Simulation summary

Compound	Symmetry	System	Method	Remark	Result	experimental value
rhombohedral TlErTe2	R-3m, no. 166	-	HISS	not the ground state; doubtful: the run may have ended in a false, metastable or unconverged electronic or spin state	V/N 34.2 Å³/atom	-
rhombohedral Cu3VSSe3	R3m, no. 160	-	r2SCAN meta-GGA	without LO-TO splitting	top zone-centre optical mode 429 1/cm	-
trigonal PtAg	P-3m1, no. 164	with the lattice vectors of AuAg	HSE06 hybrid DFT	-	density of states within about 0.2 eV of the Fermi energy 0.486 states/eV per atom; Fermi-surface average of v_F 7.269 10⁵ m/s	-
BaRh3B2	P6/mmm	-	r2SCAN+SOC	-	ΔE_f -0.48 eV/atom	-
TiAl2	Cmmm	-3% biaxial strain in the (100) plane	r2SCAN meta-GGA	-	largest Al–ligand distance in the first coordination shell 2.836 Å; perpendicular strain ε_⊥ along the (100) normal 1.886 %	-
orthorhombic Zr2TaRu6Zn3	Cmmm, no. 65	-	HSE06 hybrid DFT	-	density of states within about 0.4 eV of the Fermi energy 0.476 states/eV per atom	-
hexagonal Ca2Ag6AlGa3	P-6m2, no. 187	-	HSE06 hybrid DFT	-	V/N 20.2 Å³/atom	-
cubic Cs2ZnPbCl6	Fm-3m, no. 225	-	PET-MAD-S 1.6 (machine-learned potential)	-	polycrystalline longitudinal elastic wave velocity v_l 3.476 km s⁻¹; transverse acoustic velocity v_T in polycrystalline form 1.807 km s⁻¹; Debye temperature Θ_D from the average sound velocity 193.5 K	-
Zr2InAl	Cmmm	-	r2SCAN meta-GGA	-	λ 0.450; electron mean free path λ (300 K) 6.481 nm	-
rhombohedral NiTe	R-3m, no. 166	+1% uniaxial strain parallel to [1-100]	r2SCAN+D3(BJ)	-	lattice parameter along the a axis 3.840 Å; length of lattice vector c 19.80 Å; density ρ 7.390 g/cm^3; avg. NN distance r_NN 2.471 Å; shortest Te–X distance (X in the first shell) 2.471 Å; largest Te–ligand distance in the first coordination shell 2.510 Å	unstrained NiTe (NiAs type, P63/mmc): density = 8.37 g/cm³ (X-ray density, X-ray powder diffraction)
hexagonal ZnS	P6_3mc, no. 186	at 2.5 gigapascals	r2SCAN meta-GGA	-	lattice parameter along the a axis 3.773 Å; length of lattice vector c 43.15 Å; density ρ 4.259 g/cm^3; avg. NN distance r_NN 2.310 Å; shortest S–X distance (X in the first shell) 2.310 Å; largest S–ligand distance in the first coordination shell 2.314 Å	ZnS (α (hexagonal), P63mc) at ambient pressure: density = 4.09 g/cm³ (theoretical density)
hexagonal RuNi2Cu	P-6m2, no. 187	biaxial ε_∥ = -0.5%, (11-20) plane	r2SCAN+rVV10	-	density of states within about 0.2 eV of the Fermi energy 0.949 states/eV per atom; Fermi-surface average of v_F 3.554 10⁵ m/s; E_strain 0.701 meV/atom; mean biaxial stress (tension positive) -2.002 GPa	-
tetragonal PtAu2Zn	P4mm, no. 99	-	r2SCAN meta-GGA	-	density ρ 17.08 g/cm^3; avg. NN distance r_NN 2.712 Å; lattice parameter along the a axis 2.886 Å; length of lattice vector c 7.638 Å; mean bond length between the Pt site and its 12 nearest neighbours 2.792 Å	-
cubic HfZnNiAl	F-43m, no. 216	-	HSE06 hybrid DFT	-	computed energy gap 0.00 eV	-
CsNaCaH4	I4mm	-	DFT (PBEsol)	without LO-TO splitting	top zone-centre optical mode 1218 1/cm	-
orthorhombic Si2CGe	Fmm2, no. 42	-2.4% uniaxial strain parallel to [001]	DFT-LDA	without LO-TO splitting	top zone-centre optical mode 713 1/cm	-
BaGa2O4	P21	on the lattice of SrGa2O4	HSE06 hybrid DFT	-	computed smallest direct gap 5.174 eV	-
tetragonal Hf2MoIn	P4/mmm, no. 123	at 2 gigapascals	r2SCAN meta-GGA	-	(V − V_0)/V_0 -1.480 %	-
orthorhombic MoPd2	Immm, no. 71	-	PET-OMAD-S (machine-learned potential)	-	V/N 14.5 Å³/atom	-
CrCoPt2	P4/mmm	-	r2SCAN meta-GGA	-	ΔE_f -0.22 eV/atom	-
Zr3S3SeTe2	Cm	-1.5% biaxial strain in the (001) plane	optPBE-vdW	-	computed smallest direct gap 0.298 eV	-
tetragonal TaNbWRu	P4mm, no. 99	-	optB88-vdW	-	V/N 16.5 Å³/atom	-
NaSc2BiO6	R3	at 16 GPa	SevenNet-0 (machine-learned potential)	-	V/N 11.8 Å³/atom	-
trigonal HfTiSn2C4	P3m1, no. 156	-	HSE06 hybrid DFT	-	computed smallest direct gap 2.069 eV; reciprocal of the direction-averaged inverse hole effective mass 0.471 m0; isotropic shear modulus μ (Hill approximation) 65.61 GPa; isotropic Young's modulus in the Voigt–Reuss–Hill (VRH) scheme 172.3 GPa; elastic constant C11 268.3 GPa; elastic constant C12 113.4 GPa	-
orthorhombic Y2ScInN4	Cmmm, no. 65	-	SCAN	-	computed energy gap 1.28 eV	-
orthorhombic ZrVCu	Imma, no. 74	-	PET-OMat-S (machine-learned potential)	-	isotropic shear modulus μ (Hill approximation) 44.27 GPa; isotropic Young's modulus in the Voigt–Reuss–Hill (VRH) scheme 117.8 GPa; VRH Poisson's ratio 0.331; polycrystalline longitudinal elastic wave velocity v_l 4.962 km s⁻¹; transverse acoustic velocity v_T in polycrystalline form 2.495 km s⁻¹; Debye temperature Θ_D from the average sound velocity 330.5 K	-
CuSnBi	F-43m	at 3 GPa	SG4	-	min. optical phonon freq. at Γ (imag. as negative) 103.5 1/cm	-
tetragonal PbHg4Se5	I-4m2, no. 119	-	DFT (PBEsol)	without LO-TO splitting	top zone-centre optical mode 164 1/cm	-
GaAl2PSb2	P3m1	-	DFT (PBEsol)	-	min. optical phonon freq. at Γ (imag. as negative) 43.75 1/cm; directionally averaged lattice thermal conductivity κ_L at 300 K 16.23 W/m-K; in-plane (⊥ c) lattice thermal conductivity at 300 K 16.55 W/m-K; c-axis phonon thermal conductivity κ_ph at T = 300 K 15.60 W/m-K; mean κ_lat of the monoisotopic crystal at T = 300 K 16.49 W/m-K	-
tetragonal TiTaC	I4_1md, no. 109	-	SevenNet-l3i5 (machine-learned potential)	-	elastic constant C44 73.24 GPa; VRH Poisson's ratio 0.332; polycrystalline longitudinal elastic wave velocity v_l 5.059 km s⁻¹; transverse acoustic velocity v_T in polycrystalline form 2.537 km s⁻¹; Debye temperature Θ_D from the average sound velocity 354.2 K	-
cubic NiCuTe	F-43m, no. 216	at 15 gigapascals	r2SCAN meta-GGA	-	V/N 14.9 Å³/atom	-
orthorhombic Al6CuNi5	Immm, no. 71	-	EAM (force field)	-	frequency of the highest optical mode at Γ in the computed cell 316.1 1/cm; mixing enthalpy with respect to P6/mmm AlCu and P6/mmm AlNi 1.050 meV/atom	-